Computed values

rock-salt BaO (Fm-3m) by PBEsol -> lattice parameter along the a axis 5.489 angstrom [experiment: a = 5.539 Å (298 K, stoichiometric, second camera, X-ray diffraction)]
SiC (P3m1, No. 156), B_C defect (site 5 of 5), 1 out of 20 by r²SCAN -> lattice parameter along the a axis 3.085 angstrom, unit-cell edge length c 12.68 angstrom, average distance from the dopant site to its 4 nearest neighbors 1.947 angstrom, atomic volume change ΔΩ/Ω_0 1.139 %
Ag4Hg3Sn2Se9 (P1), Au substituting for Hg (site 1 of 3), 1 in 6 by PBEsol -> lattice parameter along the a axis 7.364 angstrom, b 7.374 angstrom, unit-cell edge length c 10.44 angstrom, average distance from the dopant site to its 4 nearest neighbors 2.541 angstrom, atomic volume change ΔΩ/Ω_0 -0.890 %
ZrSe3 (P21/m, No. 11), Co_Se defect (site 2 of 3), 1 out of 24 by r2SCAN+rVV10 -> lattice parameter along the a axis 5.319 angstrom, b 3.761 angstrom, unit-cell edge length c 9.518 angstrom, ⟨d_NN⟩ at the dopant site 2.345 angstrom, atomic volume change ΔΩ/Ω_0 -1.893 %
ordered Sn0.5Ge0.5 (P-4m2, No. 115) by r²SCAN -> lattice parameter along the a axis 4.330 angstrom, unit-cell edge length c 12.33 angstrom
MoRu4Al3 (P4/mmm, No. 123) by r²SCAN -> lattice parameter along the a axis 4.254 angstrom, unit-cell edge length c 6.032 angstrom
PtAu3 (R-3m) by r²SCAN -> lattice parameter along the a axis 2.852 angstrom, unit-cell edge length c 28.77 angstrom, mass density 19.32 g/cc, average distance from each atom to its closest neighbor 2.852 angstrom, shortest nearest-neighbor distance 2.852 angstrom
HfSnS2Se2 (C2), P substituting for S (3-fold site), 1 in 8 by r²SCAN -> lattice parameter along the a axis 12.99 angstrom, b 7.605 angstrom, unit-cell edge length c 7.392 angstrom, average distance from the dopant site to its 3 nearest neighbors 2.546 angstrom, atomic volume change ΔΩ/Ω_0 2.386 %
Sr2AsI, film, in (11-20) orientation,, thickness: approx. 9 Å, indexing: ordered cell by PBEsol -> lattice parameter along the a axis 7.885 angstrom, b 8.155 angstrom, average distance from each atom to its closest neighbor 3.058 angstrom, out-of-plane distance between the outermost atoms 6.797 angstrom
Fe3Co2Pd (P4/mmm, No. 123) by PBEsol -> lattice parameter along the a axis 2.717 angstrom, unit-cell edge length c 9.544 angstrom, mass density 9.236 g/cc, average distance from each atom to its closest neighbor 2.455 angstrom, shortest nearest-neighbor distance 2.398 angstrom
Bi3Sb3Se2Te7 (P3m1), As substituting for Te (site 3 of 7), 1 in 21 by r2SCAN+D3(BJ) -> lattice parameter along the a axis 4.262 angstrom, unit-cell edge length c 30.44 angstrom, average distance from the dopant site to its 3 nearest neighbors 2.798 angstrom, atomic volume change ΔΩ/Ω_0 -1.790 %
Zr3CN2 (P-6m2, No. 187), Si_C defect, 1 out of 6 by r²SCAN -> lattice parameter along the a axis 3.250 angstrom, unit-cell edge length c 16.68 angstrom, average distance from the dopant site to its 6 nearest neighbors 2.494 angstrom, atomic volume change ΔΩ/Ω_0 2.467 %
Pb2SnSSe2 (P-3m1, No. 164), Bi_Sn defect, 1 out of 4 by r²SCAN -> lattice parameter along the a axis 4.314 angstrom, unit-cell edge length c 10.40 angstrom, average distance from the dopant site to its 6 nearest neighbors 2.993 angstrom, atomic volume change ΔΩ/Ω_0 0.384 %
TiP (I41md, No. 109) by r²SCAN -> lattice parameter along the a axis 3.305 angstrom, unit-cell edge length c 11.46 angstrom, mass density 4.186 g/cc, average distance from each atom to its closest neighbor 2.511 angstrom, Ti–neighbour distance averaged over the 6 closest atoms 2.525 angstrom [experiment: TiP (hexagonal, P63/mmc): density = 4.27 g/cm³ (theoretical density)]
In7P4As3 (R3m, No. 160), Cd_In defect (site 1 of 7), 1 out of 21 by r²SCAN -> lattice parameter along the a axis 4.233 angstrom, unit-cell edge length c 72.66 angstrom, average distance from the dopant site to its 4 nearest neighbors 2.598 angstrom, atomic volume change ΔΩ/Ω_0 -0.173 %
RhCoNiAl3 (P3m1, No. 156), In_Al defect (next to 6 Al, 3 Co, 2 Ni and 3 Rh), dopant: In, 5.56% by PBEsol -> lattice parameter along the a axis 4.114 angstrom, unit-cell edge length c 5.052 angstrom, average distance from the dopant site to its 14 nearest neighbors 2.741 angstrom, atomic volume change ΔΩ/Ω_0 1.590 %